With LAK ΔSCF on r2SCAN geometries, we obtain for a Zn atom (neighbours O at 1.86, 1.99 and 2.07 Å; H at 1.67 Å; nearest metal Zn at 2.56 Å; 1.67 Å from the defect) at an O vacancy holding two H (charge 0; as two H on metals; the missing O was bonded to 1 Ga and 3 Zn; nearest metals Zn at 2.0 Å, Ga at 2.2 Å, Zn at 2.3 Å, Zn at 2.3 Å and Ga at 3.3 Å) in non-crystalline Ga-Zn oxide of metal composition Ga:Zn = 1:2 (remark: not checked against measurements; a learned potential made the glass) a XPS chemical shift ΔE<sub>b</sub> of the Zn 2p level relative to its mean in the defect-free film of 0.42 eV.

With DFT (r2SCAN), we obtain for H solute at the Σ5 (310)[001] STGB in bcc W (1.26 solute atoms per nm²) (remark: this method missed its lab check) a segregation energy at the most stable site, relative to the most stable site in bulk W (negative = bound) of -1.03 eV.

Calculations on a manganese dopant on an aluminum site in Ti<sub>2</sub>AlN [P6<sub>3</sub>/mmc] with RPBE on r2SCAN geometries yield a Mn site moment, m(Mn) of 3.30 μB.

With G0W0@ωB97X-D3(BJ)//ωB97X-D3(BJ), we obtain for gaseous AsOI2 (name: diiodooxoarsenic) (remark: not checked against measurements) a vertical ionization energy from occupied level 7 (counted from the HOMO, degenerate levels as one) of 10.8 eV, a vertical ionization energy from occupied level 8 (counted from the HOMO, degenerate levels as one) of 11.1 eV, a vertical ionization energy from occupied level 9 (counted from the HOMO, degenerate levels as one) of 11.2 eV, a vertical ionization energy from occupied level 10 (counted from the HOMO, degenerate levels as one) of 12.4 eV, a vertical ionization energy from occupied level 11 (counted from the HOMO, degenerate levels as one) of 13.2 eV and a vertical ionization energy from occupied level 12 (counted from the HOMO, degenerate levels as one) of 13.4 eV.

With DFT (r2SCAN), we obtain for the Σ9 (114) twin boundary in B20 CoSi (remark: r2SCAN probably overstates its magnetism) a largest interstitial void radius, measured to the nearest nucleus of 2.06 Å.

Calculations on O interstitial (O_i) near the interface, m-HfO<sub>2</sub>(001) on a-SiO<sub>2</sub> (5.2 Å into the amorphous SiO2 from interface 2, bonded to 1 O + 2 Si at charge +1, bonded to 2 Si at charge -2) with TASK (remark: one site in one model; one charge is only metastable; the same calculation in HSE06 missed its lab check) yield a thermodynamic transition level ε(+1/0) referenced to the valence band maximum of monoclinic HfO<sub>2</sub> of -0.87 eV.

Calculations on Al on Sn's site next to Al on Sn's site in rutile SnO2 [P42/mnm] (charge 0, spin 1, about C1 symmetry, nucleus: O with 2 Al at 2.12 to 2.17 Å and 1 Sn at 2.21 Å, with the most spin) with hybrid DFT (HSE06) yield a ¹⁷O HFC principal value A<sub>ii</sub> (lowest in magnitude) of 39.7 MHz, an intermediate-magnitude principal value of the ¹⁷O hyperfine tensor of 41.2 MHz, a largest-magnitude principal value of the ¹⁷O hyperfine tensor of -159 MHz and a core-polarization contribution to the ¹⁷O isotropic hyperfine coupling constant of 57.7 MHz.

Calculations on an O atom (bonded to 1 Ga and 2 Zn; 3.56 Å from the defect) at interstitial H (charge -1; as a hydroxyl; nearest metals Ga at 2.5 Å, Ga at 2.6 Å, Zn at 2.6 Å, Zn at 2.9 Å and Zn at 3.4 Å) in non-crystalline Ga-Zn oxide of metal composition Ga:Zn = 1:1 with DFT (r2SCAN) (remark: not checked against measurements; a learned potential made the glass; metals trap two of the electrons; includes a lasting rearrangement of the glass; without the cell's charged background, about 0.2 eV higher per unit of positive charge; with the core hole its sign may differ) yield an initial-state O 1s core-level binding energy shift relative to the O average in the defect-free film of -0.08 eV and an O 1s BE shift (initial state only, same atom, defective minus pristine) of -0.01 eV.

With RPBE//rev-vdW-DF2, we obtain for the reaction H2O* → OH* + H* on Rh(111) precovered with 1.9 (EtCp) per nm² (1.57 nm² cell) (remark: it binds differently on the clean surface; the clean surface's cell may differ in width) a ΔΔE_TS (covered − clean, each vs. gas phase) of 0.01 eV.

With r2SCAN+rVV10 + spin-orbit coupling, we obtain for Mg_BV_N in an unsupported honeycomb BN monolayer (h-BN) (remark: the conduction band edge is a weakly bound state; such values missed their lab check) a (+1/0) charge transition level below the CBM of 5.55 eV and a (0/-1) charge transition level below the CBM of 1.35 eV.

With r2SCAN+rVV10//rev-vdW-DF2, we obtain for the surface step BH<sub>2</sub>OC(CF<sub>3</sub>)(CHC(CF<sub>3</sub>)(O))* → BHOC(CF<sub>3</sub>)(CHC(CF<sub>3</sub>)(O))* + H* on the Ir(111) surface (remark: the same calculation in rev-vdW-DF2 missed its lab check; the path may not begin at the reactant's pose; no saddle was found on the path) an E<sub>max</sub>(proposed path) − E(gas-phase reactant) of -3.03 eV.

With DD-PBE0 on r2SCAN geometries, we obtain for a single interstitial Ni atom in a-La<sub>2</sub>O<sub>3</sub> (charge +3, Fermi level at mid-gap, mean over cells' lowest sites) (remark: not checked against measurements; a learned potential made the glass; the glass settled further in some cells) a solution energy relative to a free nickel atom of -2.26 eV.

With DFT (r2SCAN), we obtain for a carbon dopant on an oxygen site next to a magnesium dopant on a zirconium site in baddeleyite (ZrO<sub>2</sub>) (charge 0, at a 3-fold site of O, C1 symmetry, atom: the defect's C, with 1 O, 3 Zr and 1 Mg as neighbours) a largest eigenvalue of the on-site force-constant matrix (all other atoms held fixed) of 41.9 eV/Å², a second-largest eigenvalue of the single-atom Hessian (all other atoms frozen) of 7.94 eV/Å² and an on-site IFC (softest axis, other atoms fixed) of 4.98 eV/Å².

With r2SCAN+rVV10//rev-vdW-DF2, we obtain for SiBr2Cl adsorbed on Si-terminated Mo3Si(110) precovered with 11.8 O per nm² (1.35 nm² cell) (remark: the same calculation in rev-vdW-DF2 missed its lab check on clean surfaces; the surface itself rearranges; the layer rearranges into a higher form than its reference, and a lower one may exist; the layer has a lower arrangement that the search missed) a formation energy referenced to gas-phase HCl, SiH<sub>4</sub>, HBr and H<sub>2</sub> of -3.50 eV and a shift in adsorption energy vs. the clean surface (positive if weaker) of 0.47 eV.

With hybrid DFT (HSE06), we obtain for C on O's site next to Y on Al's site in alpha-Al2O3 [R-3c] (charge 0, spin 1, about C1 symmetry, nucleus: O with 4 Al at 1.85 to 1.97 Å, 2.65 Å from the atom with the most spin) a ¹⁷O HFC principal value A<sub>ii</sub> (lowest in magnitude) of -11.6 MHz, an intermediate-magnitude principal value of the ¹⁷O hyperfine tensor of -11.7 MHz, a largest-magnitude principal value of the ¹⁷O hyperfine tensor of -22.9 MHz and a core-polarization contribution to the ¹⁷O isotropic hyperfine coupling constant of 2.66 MHz.

With r2SCAN+rVV10, we obtain for ferroelectric orthorhombic Hf<sub>0.5</sub>Zr<sub>0.5</sub>O<sub>2</sub> (space group Pca21) with 6.25% of the anion sites occupied by Se (stress-free, one quasi-random Hf16Zr16O60Se4 cell, uniform polarization reversal with the polar and spacer layers swapping roles) a volume per cation site at the transition state of 37.94 Å3 and a computed bandgap energy (at the transition state) of 1.9 eV.

Calculations on a Cl atom (bonded to W) of intact adsorbed WCl5 on adsorbate-free Cu(111) (coverage 1.14 per nm²) with r2SCAN ΔSCF on r2SCAN+rVV10 geometries (remark: its lab check passed, but had no case like this; may be in another magnetic state; a charge-transfer final state, so the main line may lie higher) yield a binding energy of the Cl 2p3/2 photoemission line (zero at the Fermi level, calibrated using one measured line) of 196.86 eV.

With r2SCAN+rVV10, we obtain for the etch step (*O)SiF3 + HF(g) + NH3(g) → *OH + NH3(g) + SiF4(g) (HF breaking the last Si-O back bond, with NH3 as the proton's relay; once the site has reacted with 1 HF) on α-quartz SiO2(0001) with 9.7 geminal silanols per nm² (1.44 nm² cell) (remark: this method missed its lab check on barriers; a barrierless path may exist; a lower path may exist) a ΔE‡ from an intermediate of 1.33 eV, an apparent activation barrier relative to the separated reactants of -0.59 eV, a backward barrier from an intermediate of 0.89 eV and an overall energy barrier, desorption included (largest energy rise from any state to any later state) of 1.70 eV.

With r2SCAN+rVV10, we obtain for the etch step Br2(g) → Br (held as an anion, near the surface but with no covalent bond to it) + Br (on a further Si and a further Si), with the surface's Si-Si parted (the first reaction of Br2 near the Si-Si back bond of (*Si)2(*SiH)SiBr) on H-Si(100) surface (2×1, 1 H on each dimer atom) (1.18 nm² cell) a zero-point energy term ΔZPE in the reaction barrier from the adsorbed state of 0.01 eV, a ZPE correction to the transition-state energy relative to the separated reactants of 0.02 eV, a ZPE correction to E<sub>ads</sub> (before reaction) of 0.01 eV and a zero-point energy correction to the reaction energy relative to the separated reactants of 0.02 eV.

Calculations on an O atom (bonded to 3 Hf at 2.00 to 2.22 Å; 2.8 Å from the defect's centre; 1.9 Å into the amorphous HfO2 from the interface) at an O vacancy (charge 0; 0.7 Å into the amorphous In3GaZn2O8 from the interface) in a stack of amorphous HfO2 on amorphous In3GaZn2O8 with PBEsol ΔSCF on HSE06 geometries (remark: atoms' shifts narrowly missed their lab check; one small model of the interface) yield a ΔBE(O 1s) vs. the interior mean of defect-free amorphous HfO<sub>2</sub> of 0.25 eV, an initial-state term of the O 1s XPS chemical shift, measured from the mean peak position within the amorphous HfO<sub>2</sub> layer of the model without the defect of 0.36 eV and a core-hole relaxation contribution to the O 1s chemical shift vs. the defect-free a-HfO<sub>2</sub> interior average of -0.11 eV.

With HSE06 on r2SCAN geometries, we obtain for an O atom (bonded to 1 In, 1 Ga and 1 Zn; to 2 In, 1 Ga and 1 Zn without the defect; 3.20 Å from the defect) at an O vacancy holding one H (charge -1; as H on metal; the missing O was bonded to 1 In, 1 Ga and 1 Zn; nearest metals Ga at 1.5 Å, Zn at 1.9 Å, In at 2.0 Å, Zn at 3.4 Å and Zn at 3.7 Å) in amorphous In-Ga-Zn-O (In:Ga:Zn = 2:1:2) (remark: such values missed their lab check; a learned potential made the glass; it may ionize in a larger cell; metals trap two of the electrons, and in HSE06 such forms are almost never as stable as charge +1) an electric quadrupole coupling constant C_Q of the O-17 nucleus of 2.84 MHz.

With transition-state theory with Eckart tunneling on r2SCAN-D4//ωB97X-D3(BJ), we obtain for the gas-phase abstraction Ti(CH3)2Cp2 + CH3 → Ti(CH2)(CH3)Cp2 + CH4 (remark: not checked against measurements) a log₁₀ of the rate coefficient in cm³ molecule⁻¹ s⁻¹ at 100 °C in the high-pressure limit of -15.9, a log₁₀ of the rate coefficient in cm³ molecule⁻¹ s⁻¹ at 200 °C in the high-pressure limit of -15.4, a log₁₀ of the rate coefficient in cm³ molecule⁻¹ s⁻¹ at 300 °C in the high-pressure limit of -15.0 and a log₁₀ of the rate coefficient in cm³ molecule⁻¹ s⁻¹ at 400 °C in the high-pressure limit of -14.7.

Calculations on the etch step *GaF + HF(g) → *GaF-F + H (on 1 N) (HF splitting its H-F bond) on (10-10) face of GaN with one F adsorbed on each topmost Ga site and one H on each topmost N site (0.99 nm² cell) with r2SCAN+rVV10 (remark: the saddle covers only a later part of the step) yield a μ<sub>⊥</sub>(TS) − μ<sub>⊥</sub>(initial surface) per cell, positive toward the vacuum of 0.01 e Å.

With r2SCAN + T-matrix and Boltzmann transport, we obtain for chlorine at an interstitial site in 4H-SiC (4H polytype, charge +1, no free-carrier scattering, 1e20 defects/cm³, averaged over directions) (remark: this method missed its lab check on dopants that give free carriers; the defect's scattering is probably a little low) a lattice thermal conductivity at room temperature with a boundary scattering length of 20 nm of 25.0 W/m·K, a lattice thermal conductivity at room temperature with a boundary scattering length of 100 nm of 53.4 W/m·K and a lattice thermal conductivity at room temperature with a boundary scattering length of 1000 nm of 98.4 W/m·K.

With r2SCAN+rVV10, we obtain for nitrogen-doped γ-InSe, R3m, with N substituting for 2% of the Se atoms (3.4×10²⁰ /cm³) (bulk layered crystal, periodic array of neutral dopants, site beside 3 In (in its layer's lower half, along z), at the undoped r2SCAN+rVV10 lattice, site symmetry 3m) (remark: not checked against measurements; another form is close in energy, and other methods may prefer it) an eigenstrain perpendicular to the c axis of -0.231 %, a Δa/a per unit doping concentration of -7.33 Å3 and a computed bandgap variation arising from impurity-induced lattice strain alone of 0.020 eV.

Calculations on a hafnium dopant on a lanthanum site next to a zirconium dopant on a lanthanum site in A-La<sub>2</sub>O<sub>3</sub> (charge +1, spin 1/2, about Cs symmetry, nucleus: La with 7 O at 2.39 to 2.83 Å, 5.09 Å from the atom with the most spin) with r2SCAN on HSE06 geometries (remark: this charge is never the stable one) yield a local spin population from Voronoi analysis of 0.041 electrons.

With r2SCAN ΔSCF on r2SCAN+rVV10 geometries, we obtain for an N atom (in C2H6N; bonded to 2 C, and to Hf of the surface; N-C 1.47 Å, N-surface Hf 2.14 Å) of the adsorbed product of the step Hf(NMe2)3* → Hf(NMe2)2* + NMe2* (earlier: Hf(NMe2)4 dissociates at its bond to NMe2) on bare monoclinic-phase HfO<sub>2</sub> (-111) substrate (coverage 0.76 per nm²) (remark: its lab check passed, but had no case like this; the product may have lower forms) a N 1s core ionization energy (relative to the vacuum level of the surface with no adsorbate, calibrated using one experimental peak) of 402.99 eV.

With r2SCAN ΔSCF on r2SCAN+rVV10 geometries, we obtain for a surface Mo atom (bonded to 2 O and 10 Mo, and to Cl of the adsorbate; 1.1 Å below the adsorbate-free surface's top heavy atom; one of 2 alike) beside intact adsorbed WCl5 on O-covered Mo(110) (0.50 ML, threefold sites, 2×1) (coverage 0.89 per nm²) (remark: its lab check passed, but had no case like this; partly dissociated, with a bond stretched by over 18%; at best metastable, as a reacted form is lower) a Mo 3d5/2 BE shift from the substrate line (initial-state part only) of 0.47 eV.

With PBEsol ΔSCF on r2SCAN+rVV10 geometries, we obtain for a C atom (in C8H13Pt; bonded to 3 C and Pt) of the adsorbed product of the step Pt(MeCp)Me3 → Pt(MeCp)Me2* + Me* on bare Al(111) (coverage 0.91 per nm²) (remark: its lab check passed, but had no case like this; the product may have lower forms; a charge-transfer final state, so the main line may lie higher) a binding energy of the C 1s photoemission line (zero at the Fermi level, calibrated using one measured line) of 285.13 eV.

Calculations on the band of the O-H stretch of hydrogen-bonded OH bonded to Hf and In (one mode per cell) at the reacting site before the step O-HfCl3* + H2O → O-HfCl2(OH)* + HCl (earlier: HfCl4 binds at O-H and loses Cl as HCl) on a-InGaZnO<sub>4</sub> (6.9 OH/nm²) (1.2 nm² cell) with DFT (PBEsol) (remark: such values missed their lab check in r2SCAN+rVV10; one small patch, and a learned potential made the glass; other bonds also changed, which the equation doesn't show) yield a ν̃_harm of 1983 cm⁻¹.

With LAK on r2SCAN+rVV10 geometries, we obtain for γ-InSe (R3m) with As on 6.25% of the Se sites (1.1×10²¹ cm⁻³) (bulk layered crystal, periodic array of neutral dopants, site beside 3 In (in its layer's lower half, along z), at the undoped r2SCAN+rVV10 lattice, site symmetry 3m, no spin-orbit coupling) (remark: the same calculation in HSE06 missed its lab check; another form is close in energy, and other methods may prefer it) a computed band-gap change ΔE<sub>g</sub> for jellium hole doping of the pure host to the same carrier concentration of 0.022 eV, a shift of the absorption edge to higher energy in the dopant-free host with the same number of holes in jellium of 0.899 eV, an optical effective mass for the same hole doping modelled by a uniform neutralising background instead of dopants of 0.680 mₑ and a ħω_p (unscreened, undoped host with jellium background, equal hole density) of 1.47 eV.

Calculations on a regular Hf-O bond in the near-interface region of HfO<sub>2</sub> on the In-terminated (001) surface of InAs (3.2 Å into the amorphous HfO2 from interface 1, the upper cation-terminated (001) face of InAs against HfO2, total charge 0, reaction: among the atoms of Hf-O + H2, a step that breaks In-O, In-O, O-Hf, O-Hf, Hf-O and H-H and forms In-O, In-H, O-Hf, O-H, O-Hf, Hf-O and Hf-O) with RPBE (remark: one path at one site in one model; not checked against measurements) yield an energy of reaction (final minus initial state) of 0.19 eV.